Computed values

Within PET-OMat-S (machine-learned potential), NbV3CN3 [P3m1] (remark: without LO-TO splitting) is found to have a maximum zone-center phonon frequency (no LO-TO splitting) of 683 cm-1.
Cs2RbNbOF5 [I4mm] was studied in SevenNet-0 (machine-learned potential) (remark: without LO-TO splitting), where its maximum zone-center phonon frequency (no LO-TO splitting) equals 857 cm-1.
Within r²SCAN+D3(BJ), C10H10Cl2CdN6O2 [P-1] (P = 2 GPa) (remark: without LO-TO splitting) is found to have a maximum zone-center phonon frequency (no LO-TO splitting) of 3548 cm-1.
Within PET-OMAD-S (machine-learned potential), Sc4ZnC2Pb [P-6m2] (remark: without LO-TO splitting) is found to have a maximum zone-center phonon frequency (no LO-TO splitting) of 490 cm-1.
Within MACE-MPA-0+D3(BJ) (machine-learned potential), a sheet of CdBr2 (ΔL/L0 = +2% along the in-plane direction orthogonal to a shortest lattice vector, other dimensions clamped) (remark: without LO-TO splitting) is found to have a maximum zone-center phonon frequency (no LO-TO splitting) of 171 cm-1.
C3S8 [P-1] was studied in r²SCAN+D3(BJ) (remark: without LO-TO splitting), where its maximum zone-center phonon frequency (no LO-TO splitting) equals 1440 cm-1.
Hg3GeS2Se2 [Cmmm] was studied in PET-OMat-S (machine-learned potential) (remark: without LO-TO splitting), where its maximum zone-center phonon frequency (no LO-TO splitting) equals 179 cm-1.
Cs3SF [Pm-3m] was studied in WC (remark: without LO-TO splitting), where its maximum zone-center phonon frequency (no LO-TO splitting) equals 205 cm-1.
InTi3Bi5 [P6/mmm] was studied in PET-OMat-S (machine-learned potential) (remark: without LO-TO splitting), where its maximum zone-center phonon frequency (no LO-TO splitting) equals 268 cm-1.
MnFe2Pb3 [Cmmm] was studied in HSE (remark: without LO-TO splitting), where its maximum zone-center phonon frequency (no LO-TO splitting) equals 218 cm-1.
Within MACE-MPA-0 (machine-learned potential), ordered Sn0.75Si0.25O2 [I-42m] (remark: without LO-TO splitting) is found to have a maximum zone-center phonon frequency (no LO-TO splitting) of 796 cm-1.
PbBiSe2F [P4/nmm] was studied in SevenNet-l3i5 (machine-learned potential) (remark: without LO-TO splitting), where its maximum zone-center phonon frequency (no LO-TO splitting) equals 264 cm-1.
Within SevenNet-0 (machine-learned potential), BaLaFeBiO6 [Cm] (remark: without LO-TO splitting) is found to have a maximum zone-center phonon frequency (no LO-TO splitting) of 545 cm-1.
ScCuOSe [R-3m] was studied in GGA-PBEsol (remark: without LO-TO splitting), where its maximum zone-center phonon frequency (no LO-TO splitting) equals 506 cm-1.
Rb2NbBr2I4 [I4/mmm] was studied in GGA-PBEsol (remark: without LO-TO splitting), where its maximum zone-center phonon frequency (no LO-TO splitting) equals 242 cm-1.
Zr3Pt4As4 [I-42m] was studied in r²SCAN+D3(BJ) (remark: without LO-TO splitting), where its maximum zone-center phonon frequency (no LO-TO splitting) equals 256 cm-1.
Within PET-OMat-S (machine-learned potential), In3Au2Co2Sb3 [P3m1] (remark: without LO-TO splitting) is found to have a maximum zone-center phonon frequency (no LO-TO splitting) of 195 cm-1.
Within SevenNet-0 (machine-learned potential), HoSb2O4Cl [P4/mmm] (remark: without LO-TO splitting) is found to have a maximum zone-center phonon frequency (no LO-TO splitting) of 537 cm-1.
Within GGA-PBEsol, Au2CdSiSe4 [I-42m] (remark: without LO-TO splitting) is found to have a maximum zone-center phonon frequency (no LO-TO splitting) of 377 cm-1.
GeC [P3m1] was studied in PET-OMat-S (machine-learned potential) (remark: without LO-TO splitting), where its maximum zone-center phonon frequency (no LO-TO splitting) equals 751 cm-1.
Ga2Te5 [C2/m] was studied in MACE-MPA-0 (machine-learned potential) (remark: doubtful: it relaxed to a cell whose proportions differ from the given one's by over 8%; without LO-TO splitting), where its maximum zone-center phonon frequency (no LO-TO splitting) equals 126 cm-1.
Within PET-OMat-S (machine-learned potential), Ti2FeN [P6_3/mmc] (remark: without LO-TO splitting) is found to have a maximum zone-center phonon frequency (no LO-TO splitting) of 553 cm-1.
Within SevenNet-l3i5 (machine-learned potential), Mn3WO8 [P2] (remark: not the ground state; without LO-TO splitting) is found to have a maximum zone-center phonon frequency (no LO-TO splitting) of 735 cm-1.
Within MACE-MPA-0 (machine-learned potential), Pt4P2O9 [Pnma] (remark: without LO-TO splitting) is found to have a maximum zone-center phonon frequency (no LO-TO splitting) of 1078 cm-1.
HfNi2Sb [Fm-3m] was studied in SevenNet-0 (machine-learned potential) (remark: without LO-TO splitting), where its maximum zone-center phonon frequency (no LO-TO splitting) equals 147 cm-1.
V2WGe2 [P4/mbm] was studied in PET-OMat-S (machine-learned potential) (remark: without LO-TO splitting), where its maximum zone-center phonon frequency (no LO-TO splitting) equals 311 cm-1.
Li2RhGa [F-43m] (-1.2% biaxial strain in the (001) plane) was studied in rev-vdW-DF2 (remark: without LO-TO splitting), where its maximum zone-center phonon frequency (no LO-TO splitting) equals 441 cm-1.
CrInF6 [R-3] was studied in WC (remark: without LO-TO splitting), where its maximum zone-center phonon frequency (no LO-TO splitting) equals 605 cm-1.
Within SG4, Ba2SnO4 [Fddd] (remark: without LO-TO splitting) is found to have a maximum zone-center phonon frequency (no LO-TO splitting) of 638 cm-1.
MoFe4Au [F-43m] was studied in EAM (force field) (remark: without LO-TO splitting), where its maximum zone-center phonon frequency (no LO-TO splitting) equals 433 cm-1.
Mn3Al5 [P4/mmm] was studied in GGA-PBEsol (remark: without LO-TO splitting), where its maximum zone-center phonon frequency (no LO-TO splitting) equals 400 cm-1.
Within MACE-MPA-0 (machine-learned potential), Pt4Ni2Pd3 [Immm] (remark: without LO-TO splitting) is found to have a maximum zone-center phonon frequency (no LO-TO splitting) of 198 cm-1.